Relaxed structures from a DFT study of InMe3 adsorbed on bare monoclinic ZrO2(001)

They can include metastable forms and reference structures, such as a clean host or a free molecule. Learned potentials proposed many of the starting structures, and made any amorphous part.

A slab (C3H9InO64Zr32), relaxed in r2SCAN+rVV10 with the first 24 atoms held:
109
Lattice="10.2553 0 0 0 10.4642 0 0 0 31" pbc="T T F"
O 4.068 3.734 5
O 9.196 3.734 5
O 4.068 8.966 5
O 9.196 8.966 5
O 1.314 1.067 5.239
O 6.441 1.067 5.239
O 1.314 6.299 5.239
O 6.441 6.299 5.239
Zr 2.827 5.001 5.897
Zr 7.954 5.001 5.897
Zr 2.827 10.233 5.897
Zr 7.954 10.233 5.897
Zr 0.121 2.426 6.085
Zr 5.249 2.426 6.085
Zr 0.121 7.658 6.085
Zr 5.249 7.658 6.085
O 1.55 3.726 6.686
O 6.678 3.726 6.686
O 1.55 8.959 6.686
O 6.678 8.959 6.686
O 3.697 1.302 6.989
O 8.825 1.302 6.989
O 3.697 6.534 6.989
O 8.825 6.534 6.989
O 3.958 3.99 7.601
O 9.078 3.991 7.62
O 3.954 9.222 7.609
O 9.08 9.221 7.613
O 0.93 1.583 7.973
O 6.059 1.584 7.964
O 0.924 6.819 7.978
O 6.058 6.817 7.973
Zr 2.497 2.838 8.496
Zr 7.614 2.84 8.508
Zr 2.49 8.073 8.501
Zr 7.619 8.072 8.509
Zr 4.811 0.238 8.808
Zr 9.938 0.233 8.809
Zr 4.811 5.465 8.809
Zr 9.935 5.47 8.819
O 1.238 4.192 9.324
O 6.363 4.191 9.339
O 1.231 9.416 9.34
O 6.36 9.419 9.336
O 3.273 1.331 9.729
O 8.399 1.326 9.73
O 3.267 6.563 9.732
O 8.387 6.556 9.748
O 3.632 3.902 10.215
O 3.607 9.13 10.237
O 8.74 9.116 10.248
O 8.744 3.9 10.264
O 5.665 1.06 10.627
O 0.516 1.029 10.655
O 0.508 6.262 10.67
O 5.644 6.278 10.653
Zr 2.082 4.987 11.152
Zr 7.21 5.008 11.176
Zr 2.068 10.213 11.169
Zr 7.215 10.244 11.159
Zr 4.418 2.411 11.465
Zr 9.534 2.398 11.484
Zr 4.378 7.627 11.474
Zr 9.505 7.608 11.51
O 0.866 3.616 11.98
O 6.005 3.634 12.012
O 0.813 8.868 12.017
O 5.908 8.934 12.003
O 2.929 1.255 12.356
O 8.056 1.269 12.366
O 2.9 6.477 12.369
O 8.018 6.479 12.405
O 3.253 3.913 12.899
O 8.297 9.183 12.948
O 3.174 9.159 12.97
O 8.347 3.951 13.064
O 0.199 1.532 13.32
O 5.346 1.521 13.288
O 5.301 6.769 13.298
O 0.155 6.748 13.368
Zr 1.748 2.737 13.814
Zr 6.782 2.809 13.919
Zr 1.619 8.025 13.905
Zr 6.71 8.109 13.873
Zr 4.08 0.217 14.055
Zr 9.192 0.213 14.067
Zr 4.029 5.47 14.055
Zr 9.075 5.519 14.207
O 0.748 4.215 14.715
O 5.498 4.155 14.707
O 0.448 9.412 14.74
O 5.526 9.432 14.777
O 7.899 1.398 14.977
O 2.86 1.483 14.983
O 2.829 6.747 14.989
O 7.9 6.937 14.976
H 7.417 4.654 15.717
H 8.295 3.23 16.314
C 8.321 4.323 16.262
H 0.017 7.297 16.352
In 0.348 4.582 16.834
C 0.486 6.715 17.151
H 1.759 2.316 17.34
H 8.043 4.703 17.254
H 1.522 7.029 17.255
H 0.041 2.034 17.666
C 0.864 2.737 17.799
H 10.189 6.948 18.062
H 1.043 2.872 18.864

A slab (C3H9InO64Zr32), relaxed in r2SCAN+rVV10 with the first 24 atoms held:
109
Lattice="10.2553 0 0 0 10.4642 0 0 0 31" pbc="T T F"
O 4.068 3.734 5
O 9.196 3.734 5
O 4.068 8.966 5
O 9.196 8.966 5
O 1.314 1.067 5.239
O 6.441 1.067 5.239
O 1.314 6.299 5.239
O 6.441 6.299 5.239
Zr 2.827 5.001 5.897
Zr 7.954 5.001 5.897
Zr 2.827 10.233 5.897
Zr 7.954 10.233 5.897
Zr 0.121 2.426 6.085
Zr 5.249 2.426 6.085
Zr 0.121 7.658 6.085
Zr 5.249 7.658 6.085
O 1.55 3.726 6.686
O 6.678 3.726 6.686
O 1.55 8.959 6.686
O 6.678 8.959 6.686
O 3.697 1.302 6.989
O 8.825 1.302 6.989
O 3.697 6.534 6.989
O 8.825 6.534 6.989
O 3.959 3.99 7.601
O 9.078 3.991 7.62
O 3.954 9.222 7.609
O 9.081 9.221 7.613
O 0.93 1.583 7.973
O 6.059 1.584 7.964
O 0.924 6.819 7.978
O 6.058 6.817 7.972
Zr 2.498 2.838 8.496
Zr 7.614 2.84 8.508
Zr 2.491 8.073 8.501
Zr 7.619 8.072 8.509
Zr 4.811 0.238 8.808
Zr 9.939 0.233 8.809
Zr 4.811 5.465 8.809
Zr 9.935 5.47 8.819
O 1.238 4.192 9.324
O 6.363 4.19 9.339
O 1.231 9.416 9.34
O 6.361 9.419 9.336
O 3.273 1.331 9.729
O 8.4 1.326 9.73
O 3.267 6.563 9.732
O 8.388 6.555 9.748
O 3.632 3.902 10.215
O 3.607 9.13 10.237
O 8.74 9.116 10.248
O 8.744 3.9 10.264
O 5.666 1.06 10.627
O 0.517 1.029 10.655
O 0.509 6.262 10.67
O 5.645 6.277 10.653
Zr 2.083 4.986 11.152
Zr 7.211 5.008 11.175
Zr 2.069 10.213 11.169
Zr 7.215 10.243 11.159
Zr 4.418 2.41 11.464
Zr 9.535 2.397 11.484
Zr 4.378 7.627 11.474
Zr 9.505 7.608 11.51
O 0.866 3.615 11.98
O 6.006 3.633 12.012
O 0.813 8.868 12.017
O 5.909 8.933 12.003
O 2.93 1.255 12.356
O 8.057 1.269 12.366
O 2.9 6.476 12.369
O 8.019 6.478 12.405
O 3.254 3.913 12.899
O 8.298 9.183 12.949
O 3.174 9.158 12.97
O 8.348 3.95 13.063
O 0.199 1.532 13.319
O 5.347 1.52 13.288
O 5.301 6.768 13.298
O 0.156 6.748 13.368
Zr 1.749 2.736 13.814
Zr 6.782 2.808 13.919
Zr 1.62 8.025 13.905
Zr 6.711 8.108 13.873
Zr 4.081 0.216 14.055
Zr 9.192 0.213 14.067
Zr 4.029 5.47 14.055
Zr 9.076 5.518 14.207
O 0.749 4.215 14.714
O 5.498 4.154 14.707
O 0.448 9.411 14.741
O 5.527 9.432 14.777
O 7.9 1.398 14.977
O 2.861 1.482 14.982
O 2.829 6.747 14.989
O 7.901 6.936 14.976
H 7.418 4.651 15.716
H 8.295 3.23 16.319
C 8.322 4.323 16.262
H 0.019 7.293 16.357
In 0.35 4.577 16.834
C 0.49 6.709 17.154
H 1.753 2.303 17.326
H 8.044 4.707 17.253
H 1.526 7.023 17.257
H 0.035 2.03 17.668
C 0.864 2.729 17.793
H 10.195 6.941 18.068
H 1.054 2.862 18.858

A slab (C3H9InO64Zr32), relaxed in r2SCAN+rVV10 with the first 24 atoms held:
109
Lattice="10.2553 0 0 0 10.4642 0 0 0 31" pbc="T T F"
O 4.068 3.734 5
O 9.196 3.734 5
O 4.068 8.966 5
O 9.196 8.966 5
O 1.314 1.067 5.239
O 6.441 1.067 5.239
O 1.314 6.299 5.239
O 6.441 6.299 5.239
Zr 2.827 5.001 5.897
Zr 7.954 5.001 5.897
Zr 2.827 10.233 5.897
Zr 7.954 10.233 5.897
Zr 0.121 2.426 6.085
Zr 5.249 2.426 6.085
Zr 0.121 7.658 6.085
Zr 5.249 7.658 6.085
O 1.55 3.726 6.686
O 6.678 3.726 6.686
O 1.55 8.959 6.686
O 6.678 8.959 6.686
O 3.697 1.302 6.989
O 8.825 1.302 6.989
O 3.697 6.534 6.989
O 8.825 6.534 6.989
O 3.958 3.99 7.601
O 9.078 3.991 7.62
O 3.954 9.222 7.609
O 9.081 9.221 7.612
O 0.93 1.583 7.973
O 6.059 1.584 7.964
O 0.924 6.819 7.978
O 6.058 6.817 7.972
Zr 2.497 2.838 8.496
Zr 7.614 2.84 8.508
Zr 2.49 8.073 8.501
Zr 7.619 8.072 8.509
Zr 4.811 0.238 8.808
Zr 9.938 0.233 8.809
Zr 4.811 5.465 8.809
Zr 9.935 5.47 8.819
O 1.238 4.193 9.324
O 6.363 4.191 9.339
O 1.231 9.416 9.34
O 6.36 9.419 9.336
O 3.273 1.331 9.729
O 8.4 1.326 9.73
O 3.267 6.563 9.732
O 8.388 6.556 9.748
O 3.632 3.902 10.214
O 3.607 9.13 10.237
O 8.74 9.116 10.248
O 8.744 3.901 10.264
O 5.666 1.06 10.627
O 0.516 1.03 10.656
O 0.509 6.262 10.669
O 5.644 6.278 10.653
Zr 2.083 4.987 11.152
Zr 7.21 5.009 11.176
Zr 2.068 10.213 11.169
Zr 7.215 10.244 11.159
Zr 4.418 2.411 11.465
Zr 9.535 2.398 11.484
Zr 4.378 7.627 11.474
Zr 9.505 7.608 11.51
O 0.866 3.616 11.98
O 6.006 3.633 12.012
O 0.813 8.868 12.016
O 5.908 8.934 12.003
O 2.93 1.255 12.356
O 8.057 1.27 12.366
O 2.9 6.477 12.369
O 8.018 6.479 12.404
O 3.254 3.913 12.898
O 8.297 9.183 12.948
O 3.174 9.158 12.97
O 8.348 3.951 13.065
O 0.198 1.534 13.32
O 5.346 1.521 13.288
O 5.301 6.769 13.298
O 0.155 6.749 13.368
Zr 1.749 2.738 13.814
Zr 6.782 2.808 13.919
Zr 1.62 8.024 13.905
Zr 6.709 8.109 13.872
Zr 4.079 0.217 14.055
Zr 9.192 0.214 14.067
Zr 4.03 5.469 14.055
Zr 9.075 5.52 14.208
O 0.752 4.217 14.716
O 5.5 4.155 14.708
O 0.449 9.413 14.739
O 5.526 9.432 14.777
O 7.899 1.397 14.977
O 2.859 1.483 14.983
O 2.83 6.746 14.989
O 7.898 6.936 14.976
H 7.424 4.649 15.725
H 8.312 3.223 16.302
C 8.331 4.316 16.263
H 0.012 7.315 16.315
In 0.355 4.601 16.832
C 0.47 6.74 17.125
H 1.501 7.062 17.249
H 1.722 2.302 17.299
H 8.053 4.681 17.261
H 0.039 2.109 17.82
C 0.898 2.782 17.828
H 10.152 6.976 18.024
H 1.196 2.958 18.861

A slab (C3H9InO64Zr32), relaxed in r2SCAN+rVV10 with the first 24 atoms held:
109
Lattice="10.2553 0 0 0 10.4642 0 0 0 31" pbc="T T F"
O 4.068 3.734 5
O 9.196 3.734 5
O 4.068 8.966 5
O 9.196 8.966 5
O 1.314 1.067 5.239
O 6.441 1.067 5.239
O 1.314 6.299 5.239
O 6.441 6.299 5.239
Zr 2.827 5.001 5.897
Zr 7.954 5.001 5.897
Zr 2.827 10.233 5.897
Zr 7.954 10.233 5.897
Zr 0.121 2.426 6.085
Zr 5.249 2.426 6.085
Zr 0.121 7.658 6.085
Zr 5.249 7.658 6.085
O 1.55 3.726 6.686
O 6.678 3.726 6.686
O 1.55 8.959 6.686
O 6.678 8.959 6.686
O 3.697 1.302 6.989
O 8.825 1.302 6.989
O 3.697 6.534 6.989
O 8.825 6.534 6.989
O 3.955 3.988 7.608
O 9.081 3.992 7.609
O 3.952 9.224 7.619
O 9.086 9.222 7.605
O 0.926 1.588 7.976
O 6.049 1.591 7.981
O 0.928 6.821 7.967
O 6.057 6.818 7.974
Zr 2.493 2.84 8.507
Zr 7.619 2.841 8.501
Zr 2.486 8.076 8.507
Zr 7.624 8.072 8.499
Zr 4.808 0.236 8.82
Zr 9.939 0.233 8.812
Zr 4.812 5.462 8.806
Zr 9.936 5.472 8.807
O 1.237 4.196 9.325
O 6.363 4.185 9.336
O 1.24 9.432 9.333
O 6.377 9.438 9.316
O 3.256 1.319 9.749
O 8.389 1.331 9.74
O 3.269 6.555 9.729
O 8.398 6.566 9.732
O 3.613 3.877 10.24
O 8.734 3.897 10.239
O 8.763 9.137 10.228
O 3.621 9.13 10.258
O 0.532 6.289 10.631
O 0.508 1.041 10.659
O 5.627 1.018 10.682
O 5.638 6.249 10.651
Zr 2.094 5.013 11.145
Zr 7.193 4.981 11.172
Zr 7.214 10.224 11.156
Zr 2.09 10.254 11.174
Zr 4.364 2.367 11.521
Zr 9.492 2.389 11.475
Zr 4.404 7.623 11.475
Zr 9.543 7.64 11.469
O 6.025 8.811 11.943
O 5.939 3.631 12.014
O 0.79 3.685 11.98
O 0.89 8.86 11.999
O 8.027 1.243 12.385
O 2.874 1.254 12.408
O 2.921 6.501 12.363
O 8.057 6.486 12.36
O 3.174 3.963 12.93
O 8.386 9.161 12.949
O 8.3 3.931 12.973
O 3.256 9.167 13.044
O 0.161 1.541 13.313
O 0.205 6.758 13.293
O 5.326 6.754 13.31
O 5.271 1.517 13.378
Zr 1.588 2.883 13.825
Zr 6.845 7.999 13.825
Zr 6.734 2.801 13.9
Zr 1.653 8.042 13.891
Zr 9.159 0.252 14.1
Zr 4.059 5.455 14.07
Zr 9.187 5.463 14.059
Zr 4.086 0.146 14.234
O 5.774 9.454 14.626
O 0.425 4.197 14.749
O 0.451 9.411 14.711
O 5.552 4.174 14.754
O 7.924 1.531 14.995
O 2.837 1.748 14.973
O 2.789 6.674 14.978
O 7.971 6.715 14.985
H 3.583 8.685 15.787
C 3.572 9.575 16.438
H 0.003 1.74 16.597
H 0.216 0.014 17.007
H 4.526 9.512 16.967
In 2.634 1.23 17.053
H 2.785 9.281 17.149
C 0.498 1.034 17.272
H 4.962 2.578 17.27
C 4.302 2.165 18.035
H 0.15 1.256 18.28
H 4.857 1.433 18.621
H 3.983 2.972 18.693

The free adsorbate (C3H9In), relaxed in r2SCAN+rVV10:
13
C3H9In
In -0.002 -0.008 -0.001
C 0.822 1.998 0.029
H 0.104 2.704 0.448
H 1.036 2.317 -0.994
H 1.747 2.049 0.603
C -2.047 -0.322 -0.655
H -2.393 0.491 -1.293
H -2.7 -0.365 0.22
H -2.147 -1.266 -1.19
C 1.223 -1.684 0.625
H 1.589 -1.521 1.64
H 0.674 -2.625 0.596
H 2.094 -1.768 -0.027
